Calculated properties

r2SCAN predicts that Zr2Rh5Pt (Pbam, orthorhombic) has a color coordinate L* of 75, a CIELAB a* (+ red, − green) of 2, a CIELAB b* of -8 and a CIELAB chroma C* of 8.